Computed values

When a (010)-oriented film of TiNb3Ga2 (about 13 Å thick (on the ordered crystal's own axes)) is calculated with DFT-PBEsol, the density of electronic states g(E) within roughly 0.2 eV on either side of the Fermi level is 0.996 states/eV per atom. When the (100) face of monoclinic Sc5GeSe5 (C2/m, monoclinic) (5.7 Å film) is calculated with DFT-r2SCAN, the density of electronic states g(E) within roughly 0.2 eV on either side of the Fermi level is 0.328 states/eV per atom. We ran PBEsol+SOC on tetragonal TbNi2P2 (I4/mmm, tetragonal) and found that its density of electronic states g(E) within roughly 0.2 eV on either side of the Fermi level is 1.775 states/eV per atom, its maximum local spin moment is 5.683 Bohr magnetons and its maximum absolute m_orb over all atomic sites is 1.780 Bohr magnetons. We ran N12 on Hf2Pt3 (I4/mmm) and found that its density of electronic states g(E) within roughly 0.2 eV on either side of the Fermi level is 0.482 states/eV per atom. We ran HSE06+D3(BJ) on trigonal NbSn2S6 (P-31m, trigonal) and found that its density of electronic states g(E) within roughly 0.2 eV on either side of the Fermi level is 0.183 states/eV per atom. We ran DFT-r2SCAN on the (110) face of tetragonal Ag4CuIn (P4/mmm, tetragonal) (6.3 Å film) (remark: doubtful) and found that its density of electronic states g(E) within roughly 0.2 eV on either side of the Fermi level is 0.467 states/eV per atom. We ran DFT-PBEsol on the (100) face of tetragonal TaPd (P4/nmm, tetragonal) (8.2 Å film) and found that its density of electronic states g(E) within roughly 0.2 eV on either side of the Fermi level is 1.061 states/eV per atom. We ran MS1 on the (100) face of orthorhombic PdGa3 (Cmcm, orthorhombic) (8.5 Å film) and found that its density of electronic states g(E) within roughly 0.2 eV on either side of the Fermi level is 0.279 states/eV per atom. We ran r2SCAN+SOC on the (010) face of monoclinic YSc5S6 (C2/m, monoclinic) (16.5 Å film) and found that its density of electronic states g(E) within roughly 0.2 eV on either side of the Fermi level is 0.450 states/eV per atom. When the (010) surface of La2NiSn4 (Amm2) (9.0 Å film) is calculated with DFT-PBEsol, the density of electronic states g(E) within roughly 0.2 eV on either side of the Fermi level is 0.746 states/eV per atom. When tetragonal PtAg3 (I4/mmm, tetragonal) is calculated with DFT-HSE06, the density of electronic states g(E) within roughly 0.2 eV on either side of the Fermi level is 0.224 states/eV per atom and the average v_F is 12.01 10⁵ m/s. We ran DFT-r2SCAN on the (110) face of tetragonal RhPt3 (P4/mmm, tetragonal) (3.9 Å film) and found that its density of electronic states g(E) within roughly 0.2 eV on either side of the Fermi level is 1.433 states/eV per atom. When a (110)-oriented film of HfPtNiIn (about 9 Å thick) is calculated with DFT-HSE06, the density of electronic states g(E) within roughly 0.2 eV on either side of the Fermi level is 0.449 states/eV per atom. When the (100) face of monoclinic PdAgF4 (C2/m, monoclinic) (7.1 Å film) is calculated with SOGGA, the density of electronic states g(E) within roughly 0.2 eV on either side of the Fermi level is 0.252 states/eV per atom. We ran TM on a (100)-oriented film of PdAg4Sn (about 9 Å thick (on the ordered crystal's own axes), with Ni for the outermost Ag) and found that its density of electronic states g(E) within roughly 0.2 eV on either side of the Fermi level is 0.636 states/eV per atom. We ran DFT-PBEsol on the (110) face of cubic Ti2NbIn (Fm-3m, cubic) (9.2 Å film) and found that its density of electronic states g(E) within roughly 0.2 eV on either side of the Fermi level is 1.266 states/eV per atom. When cubic NaRhF6 (Fm-3m, cubic) is calculated with DFT-PBEsol, the density of electronic states g(E) within roughly 0.2 eV on either side of the Fermi level is 0.936 states/eV per atom, the spin polarization ratio near the Fermi energy is -100 %, the Voigt–Reuss–Hill shear modulus is 7.13 GPa, the Hill-averaged Young's modulus is 19.14 GPa, the C11 is 49.17 GPa and the C12 is 5.95 GPa. When the (100) face of tetragonal Fe2Al (I4/mmm, tetragonal) (7.2 Å film) is calculated with DFT-HSE06, the density of electronic states g(E) within roughly 0.2 eV on either side of the Fermi level is 0.237 states/eV per atom, the spin polarization ratio near the Fermi energy is -10.66 % and the maximum local spin moment is 3.062 Bohr magnetons. We ran DFT-HSE06 on the (001) surface of CaMg4Pd2 (P42/mnm) (11.0 Å film) and found that its density of electronic states g(E) within roughly 0.2 eV on either side of the Fermi level is 0.408 states/eV per atom. When the (11-20) face of rhombohedral La3P2 (R-3m, rhombohedral) (8.3 Å film) is calculated with r2SCAN+SOC, the density of electronic states g(E) within roughly 0.2 eV on either side of the Fermi level is 0.825 states/eV per atom. We ran DFT-PBEsol on the (010) face of orthorhombic Ir5Rh4 (Immm, orthorhombic) (8.1 Å film) and found that its density of electronic states g(E) within roughly 0.2 eV on either side of the Fermi level is 1.347 states/eV per atom. We ran DFT-r2SCAN on the (010) face of monoclinic Ni3CuSn3 (Cm, monoclinic) (8.1 Å film) and found that its density of electronic states g(E) within roughly 0.2 eV on either side of the Fermi level is 0.602 states/eV per atom. When the (010) surface of Sc2MnRh3 (Cmmm) (13.1 Å film) is calculated with DFT-HSE06, the density of electronic states g(E) within roughly 0.2 eV on either side of the Fermi level is 0.294 states/eV per atom, the spin polarization ratio near the Fermi energy is 0.53 % and the maximum local spin moment is 4.210 Bohr magnetons. We ran WC on the (001) surface of FeB (Pnma) (7.9 Å film) and found that its density of electronic states g(E) within roughly 0.2 eV on either side of the Fermi level is 0.676 states/eV per atom, its spin polarization ratio near the Fermi energy is -47.28 % and its maximum local spin moment is 1.786 Bohr magnetons.